Simulation summary

- the Σ25 (430)[001] symmetric tilt grain boundary in fcc Ir: DFT (PBEsol) (remark: the same calculation in r2SCAN missed its lab check) E_GB 1.925 J m⁻²
- Σ9 (110) twist grain boundary in fcc Al: DFT (PBEsol) (remark: the same calculation in r2SCAN missed its lab check) E_GB 0.634 J m⁻²
- Σ19 (532)[-111] symmetric tilt grain boundary in bcc W: r2SCAN meta-GGA (remark: this method missed its lab check) E_GB 2.298 J m⁻², ΔV/A 0.25 Å
- (0 0 1)/(-2 2 1) asymmetric tilt boundary of fcc copper with a 70.5° rotation around the common [110] axis: DFT (PBEsol) (remark: not checked against measurements; a lower structure may exist; sensitive to the k-points) E_GB 0.67 J m⁻²
- [001] symmetric tilt GB Σ25(710) of body-centred cubic Mo: DFT (PBEsol) (remark: the same calculation in r2SCAN missed its lab check) E_GB 1.738 J m⁻²
- Σ25 (534)[11-2] symmetric tilt grain boundary in CsCl-type NiAl: r2SCAN meta-GGA (remark: not checked against measurements) E_GB 1.181 J m⁻², ΔV/A 0.29 Å
- asymmetric 48.2° grain boundary (5 -7 1)/(-1 -1 1) (Σ15) in fcc Rh: RPBE (remark: not checked against measurements; a lower structure may exist) E_GB 1.29 J m⁻²